First-principles data

crystal, symmetry, case, theory, remark, result, measured
melilite-type Pb2ZnSi2O7 (001), -, -, r²SCAN, -, E_ads(H2O) -0.62 eV, -
Ge3SiO8, I-42m, -, r²SCAN, -, net magnetization 0.0 μB per atom, -
delafossite CuInO2, -, -, r²SCAN, -, theoretical minimum vertical gap between the valence and conduction bands 1.18 eV, -
Ca3MgCdO5, No. 1, -, r²SCAN, -, crystal density 4.40 g/cc; decomposition energy ΔEd (compound minus competing phases) 53 meV per atom; cohesive energy per atom 5.06 eV/atom, -
La2Zr4Al3C3, C2/m, (100) surface, r²SCAN, -, work function Φ 3.2 eV, -
chalcopyrite ZnSiP2, I-42d, -, HSE06, -, theoretical minimum vertical gap between the valence and conduction bands 1.96 eV, smallest direct gap = 2.96 eV (298 K)
NiAl2TiO6 (10-17), No. 146, -, r2SCAN+U, -, surface energy 1.6 J m⁻², -
Na2O2 (10-12), No. 189, -, r2SCAN+rVV10, may be polar, surface energy 0.9 J m⁻², -
HgCd3Ta4O14, Pmna, (011) surface, r²SCAN, -, surface energy 1.4 J m⁻², -
Ru3Ge, No. 12, -, LDA, -, atomic volume 13 Å3/atom, -
TiF6, No. 12, -, r2SCAN+rVV10, -, atomic volume 12 Å3/atom, -
Ba2MgPt2Zn, No. 115, -, r²SCAN, -, G 16 GPa; modulus of elasticity in tension 43 GPa, -